DFT results

formula & case & theory & enthalpy of formation [eV/atom] \\
\hline
S$_{3}$Se$_{4}$TeZr$_{4}$ & nanosheet & GGA-PBE & -1.43 \\